Calculated properties

1. GaN, (110)-oriented film, roughly 10 angstroms thick: DFT-PBEsol electron affinity 4.25 eV
2. AlP, (110)-oriented film, ~8 Å thick, outermost P replaced by Sb: revPBE ionization potential 4.27 eV
3. tetragonal YAlF6 (space group P4/mmm): DFT-r2SCAN density 2.971 g/cm³, mean distance to the nearest neighbour 1.879 Å, mean distance from Y to its 6 nearest neighbours 2.138 Å, mean distance from Al to its 6 nearest neighbours 1.868 Å
4. rhombohedral TiTaC2 (space group R-3m), Cl-on-C substitution (ClC), 1 in every 14 substituted: DFT-PBE density of states within about 0.4 eV of the Fermi level 0.301 states/eV per atom
5. KLiTe (space group P4/nmm), Pb substituting for Li, under +1.5% of biaxial strain in the (001) plane, 1 in 8: DFT-PBEsol substitution energy 3.15 eV
6. SnGe (space group F-43m), (110) surface, 8.6 Å film, hydrogen-capped: DFT-PBE calculated band gap 0.87 eV
7. ZrSi2 (space group Cmcm): SevenNet-0 (machine-learned potential) formation energy -0.65 eV/atom [measured: formation enthalpy = -162 kJ/mol]
8. orthorhombic ordered InP0.75Sb0.25 (space group Amm2), neutral antisite P on the Sb sublattice (PSb), 32 atoms per supercell: DFT-PBEsol mean outward shift of the defect site's first shell of neighbours -0.188 Å, largest shift of a host atom 0.211 Å